Formula  Symmetry  Functional  Remark  Energy relative to the composition-weighted average of SiO2 and GeO2 in their P41212 forms [meV atom⁻¹]
orthorhombic ordered Si0.5Ge0.5O2  #20  hybrid DFT (HSE06)  doubtful: it includes the strain energy of another functional's geometry  10.52